First-principles data

Y2I2Cl [C2/m] / optB86b-vdW / magnetic moment per atom: 0.0 μB/atom
AlWCo2 [Fm-3m], elements: metals / DFT (r2SCAN) / energy cost of the most favourable interchange of two atoms of different species: -0.27 eV
ordered GeTe0.5S0.5 [P21/c] / r2SCAN+rVV10 / magnetic moment per atom: 0.0 μB/atom
HgCu2GeTe4 [P21/m] / r2SCAN+rVV10 / volume: 28 Å^3/atom
Bi2Ge3O9 [P63/m] / DFT (r2SCAN) / elastic shear modulus: 35 GPa / modulus of elasticity in tension: 85 GPa
Pd5B [P21/c], (0 1 0) surface plane / DFT (r2SCAN) (remark: on (010), C next to Pd, O to B and Pd) / DFT-r2SCAN energy of side-by-side CO2 dissociation products: -0.65 eV
K3CuSnSi3 [Pmn21] / hybrid DFT (HSE06) / calculated smallest direct band-gap energy Eg,dir: 1.52 eV / calculated Eg (with SOC): 1.46 eV
ordered Sr0.5Ca0.5LaSbTe [I4/mmm], face: (0 0 1) / DFT (r2SCAN) / contribution of {001} to the surface area of the equilibrium crystal shape (ECS): 34 %